First-principles data

GaAl3O4 in C2, No. 5 by HSE06 -> energy of mixing from GaO and AlO in the Immm structure -28.25 meV/atom